Calculated properties

CaZnSi2N4 (No. 82) by DFT-r2SCAN → energy of formation -1.12 eV/atom
MoPt6Cu (No. 123) by DFT-r2SCAN → energy of formation -0.26 eV/atom